Simulation summary

Formula & Symmetry & System & Method & Remark & Binding-energy shift of the Zr 3d photoemission peak from its position in the defect-free material [eV] \\
\hline
monoclinic ZrO2 & P21/c & N on O's site next to a vacancy of O, charge -1, on the O site with 4 Zr at 2.15 to 2.27 Å, atom: Zr with 5 O at 2.08 to 2.25 Å and 1 N at 2.14 Å, 2.1 Å from the defect & PBEsol ΔSCF on r2SCAN geometries & such values missed their lab check, which had only other elements & -1.23 \\